Calculated properties

Compound; Symmetry; Case; Theory; Work function [eV]
SnRhSr(1 0 0) slab; P4/nmm; 9.0 Å thick; r²SCAN+SOC; 3.1